DFT results

Task: estimate the DFT (r2SCAN) result for PdTi3Te6 in R-3.
Answer: EFG tensor eigenvalue V_zz for Pd 0.22 ×10²¹ V/m², EFG asymmetry parameter η at the Pd site 0.00, abs(C_Q) for Pd 3.44 MHz, frequency of the uppermost Pd NQR line 1.03 MHz, EFG tensor eigenvalue V_zz for Te 14.6 ×10²¹ V/m² and EFG asymmetry parameter η at the Te site 0.37

Task: estimate the r²SCAN+rVV10 shifted to the HSE06 gap result for C12H10Cl2N4Zn in C2/c.
Answer: direct absorption onset at α = 1 μm⁻¹ 4.48 eV, calculated optical absorption onset relative to E_g 0.09 eV, direct absorption onset at α = 10 μm⁻¹ 4.51 eV, direct contribution to the absorption coefficient at 589 nm 0.00 per μm and theoretical maximum power conversion efficiency of a 0.5 μm thick solar cell from direct absorption 0.0 %

Q: What does DFT (r2SCAN) give for NbFe4Ir in F-43m?
A: The net magnetic moment μ is 1.7 μB per atom.

Task: estimate the DFT (r2SCAN) result for Ga6Al in P4/mmm.
Answer: spectral extent of optical hyperbolicity 0.00 eV and mean interband ε″ (800–2500 nm) 94